Computed values

one-shot HSE06 on r2SCAN+rVV10 orbitals and geometries gives the 5-cation-layer unsupported (110) slab of polar Pmn2_1 HfO2 (indices based on a 3.4 × 5.1 × 3.8 Å unit cell, +3% in-plane biaxial strain, no adsorbates) (remark: not checked against measurements) a surface energy γ (mean of both faces, relative to the equally strained crystal) of 1.36 J m-2, a total energy referenced to the zero-strain bulk monoclinic phase (space group P21/c) of 622.5 meV per cation and an energy of the corresponding bulk at the same strain with respect to unstrained monoclinic (P21/c) bulk of 201.3 meV per cation. PBEsol on r2SCAN+rVV10 geometries predicts that a free-standing (001) slab of nonpolar orthorhombic (Pbcn) Hf0.5Zr0.5O2 with 6 cation layers (indices based on a 5.0 × 5.7 × 5.2 Å unit cell, layered Hf/Zr ordering, 2 adsorbed H2O per face, 28 Å² surface cell) (remark: the same calculation in r2SCAN+rVV10 missed its lab check) has a surface energy γ (mean of both faces, relative to the crystal and free H2O at 0 K) of -0.31 J m-2 and a binding energy per adsorbed H2O relative to the pristine film (negative for favorable binding) of -1.674 eV. LDA on r2SCAN+rVV10 geometries predicts that a free-standing (010) film of 7 cation layers cut from polar orthorhombic (Pca21) ZrO2 (polar axis c, bare) (remark: not checked against measurements) has a surface energy γ (mean of both faces) of 2.06 J m-2, a ΔE_tot w.r.t. the bulk P21/c phase of 533.4 meV per cation, a parent bulk phase energy with the monoclinic (P21/c) bulk set to zero of 40.1 meV per cation and a vacuum-level difference ΔE_vac between the two sides (absolute value) of 0.14 eV.